Computed values

Ag2SnCl4 (space group I41/amd, no. 141) was studied in r2SCAN+rVV10 shifted to the HSE06 gap, where its RI (long-wavelength limit) equals 2.17, its high-frequency dielectric constant equals 4.72, its refractive index at a wavelength of 589 nm equals 2.27, its static electronic birefringence equals 0.038, its double refraction for 589 nm light equals 0.062 and its V-number equals 15.
Within r2SCAN+rVV10, Ca3InSb2N (space group Immm) is found to have a minimum indium–nitrogen bond distance d_min of 2.30 Å, a minimum calcium–nitrogen bond distance d_min of 2.35 Å and a minimum calcium–antimony bond distance d_min of 3.20 Å.
Ti3Te2Se2 (space group C2/m, no. 12) was studied in r2SCAN, where its μ_0M_s equals 0.037 T and its spin polarization P at the Fermi energy equals -29 %.
Within r2SCAN+rVV10, Ba3YbInS6 (space group R-3c, no. 167) is found to have an average Bader volume of Ba of 26.2 Å³, an average Bader volume of Yb of 15.5 Å³, an average Bader volume of In of 14.4 Å³ and an average Bader volume of S of 30.0 Å³.